Computed values

Compound	Space group	System	Functional	Remark	Isotropic hf interaction constant a of ⁶⁹Ga [MHz]	Anisotropic part (A∥ − a$_{iso}$)/2 of the ⁶⁹Ga hyperfine interaction [MHz]
β-gallium sesquioxide	No. 12	Li$_\text{Ga}$ defect, charge -1, spin 1/2, on the Ga site with 4 O at a mean 1.84 Å, about Cs symmetry, nucleus: Ga with 4 O at 1.78 to 1.88 Å, 3.48 Å from the atom with the most spin, mean of 2 alike	HSE	the isotropic part lacks core polarization	-3.04	0.38